First-principles data

orthorhombic IrSbS (No. 31), (100) surface plane, 9.6 Å thick by revPBE → specific surface energy 1.30 J/m^2